Simulation summary

TiAl3-type Pd3In (space group I4/mmm, tetragonal), -1.5% uniaxial strain along [100]
functional: DFT (PBEsol)
mean atomic volume: 15.6 A^3/atom